{"formula": "Ta3Ni2", "sg": "I4/mmm", "xc": "PBEsol+DMFT", "largest lasting moment of a d shell in the paramagnet [μB]": 0.037, "largest instantaneous moment of a d shell [μB]": 1.043, "mass enhancement of the quasiparticles": 1.080}
{"formula": "TiAl3-type VPt₃", "case": "under biaxial strain of +2.4% in the (001) plane, other dimensions fixed", "xc": "PBEsol+DMFT", "largest lasting moment of a d shell in the paramagnet [μB]": 0.691, "largest instantaneous moment of a d shell [μB]": 1.992, "mass enhancement of the quasiparticles": 1.402}
{"formula": "sodium cobalt sulfide Na₂CoS₂", "sg": "Ibam", "xc": "PBEsol+DMFT", "largest lasting moment of a d shell in the paramagnet [μB]": 2.718, "largest instantaneous moment of a d shell [μB]": 2.776}
{"formula": "CoPtAs", "sg": "F-43m", "case": "on the lattice of CoNiAs", "xc": "PBEsol+DMFT", "largest lasting moment of a d shell in the paramagnet [μB]": 0.207, "largest instantaneous moment of a d shell [μB]": 1.351, "mass enhancement of the quasiparticles": 1.352}
{"formula": "MnAu₂Ag₆ intermetallic", "sg": "P1̄", "xc": "PBEsol+DMFT", "largest lasting moment of a d shell in the paramagnet [μB]": 3.833, "largest instantaneous moment of a d shell [μB]": 3.908}
{"formula": "ScNb4Fe5", "sg": "P4/mmm", "case": "-1.2% uniaxial strain along [100]", "xc": "PBEsol+DMFT", "largest lasting moment of a d shell in the paramagnet [μB]": 0.960, "largest instantaneous moment of a d shell [μB]": 1.908, "mass enhancement of the quasiparticles": 2.088}
{"formula": "HfMoZr4N6", "sg": "Pm", "case": "+2.4% uniaxial strain along [001]", "xc": "PBEsol+DMFT", "largest lasting moment of a d shell in the paramagnet [μB]": 0.196, "largest instantaneous moment of a d shell [μB]": 1.639, "mass enhancement of the quasiparticles": 1.085}
{"formula": "Nb₂Si₂CGe₃", "sg": "Cmm2", "xc": "PBEsol+DMFT", "largest lasting moment of a d shell in the paramagnet [μB]": 0.188, "largest instantaneous moment of a d shell [μB]": 1.747, "mass enhancement of the quasiparticles": 1.110}
{"formula": "MnFeRhGe", "sg": "F-43m", "xc": "PBEsol+DMFT", "largest lasting moment of a d shell in the paramagnet [μB]": 3.438, "largest instantaneous moment of a d shell [μB]": 3.621}
{"formula": "NiSbSe₄", "sg": "C2/m", "xc": "PBEsol+DMFT", "largest lasting moment of a d shell in the paramagnet [μB]": 0.211, "largest instantaneous moment of a d shell [μB]": 1.106, "mass enhancement of the quasiparticles": 1.178}
{"formula": "niobium arsenide NbAs", "sg": "I4₁md", "case": "[001], [110] shear strain component = +3.38%", "xc": "PBEsol+DMFT", "largest lasting moment of a d shell in the paramagnet [μB]": 0.037, "largest instantaneous moment of a d shell [μB]": 1.731}
{"formula": "copper nickel vanadium sulfide CuNi₂VS₄", "sg": "P4̄2m", "xc": "PBEsol+DMFT", "largest lasting moment of a d shell in the paramagnet [μB]": 0.465, "largest instantaneous moment of a d shell [μB]": 1.770, "mass enhancement of the quasiparticles": 1.960}
{"formula": "Pd3In", "sg": "Pm-3m", "case": "+1.2% biaxial strain in the (110) plane", "xc": "PBEsol+DMFT", "largest lasting moment of a d shell in the paramagnet [μB]": 0.034, "largest instantaneous moment of a d shell [μB]": 0.674, "mass enhancement of the quasiparticles": 1.056}
{"formula": "MnAu5", "sg": "Pmmn", "case": "+2.4% biaxial strain in the (100) plane", "xc": "PBEsol+DMFT", "largest lasting moment of a d shell in the paramagnet [μB]": 3.903, "largest instantaneous moment of a d shell [μB]": 3.982}
{"formula": "nickel selenide Ni₂Se₃", "sg": "R3̄m", "case": "at a pressure of 4.5 GPa", "xc": "PBEsol+DMFT", "largest lasting moment of a d shell in the paramagnet [μB]": 0.051, "largest instantaneous moment of a d shell [μB]": 0.998, "mass enhancement of the quasiparticles": 1.147}
{"formula": "manganese sulfide Mn₂S₃", "sg": "R3̄c", "case": "at a pressure of 4.5 GPa", "xc": "PBEsol+DMFT", "largest lasting moment of a d shell in the paramagnet [μB]": 1.703, "largest instantaneous moment of a d shell [μB]": 2.433, "mass enhancement of the quasiparticles": 3.579}